{"compound": "a-InGaZnO₄ obtained at a quenching rate of 3 K ps⁻¹", "system": "O atom (neighbours Zn at 1.88 Å (which has 4 O), Ga at 1.91 Å (5 O), In at 2.09 Å (6 O)), quenched structure 3, no defects, broadening of 1 eV, energy axis shifted so the ZnO peak matches experiment", "method": "LAK with a full core hole on r2SCAN geometries", "remark": "such values missed their lab check; a learned potential made the glass", "O K-edge XANES onset energy at σ = 0.25 Mb [eV]": 531.86, "E_centroid (O K-edge XAS, 528–548 eV) [eV]": 538.53, "O K-edge XANES peak energy (peak 1 of 2) [eV]": 533.7, "energy position of oxygen K-edge XANES peak 2 of 2 [eV]": 536.2}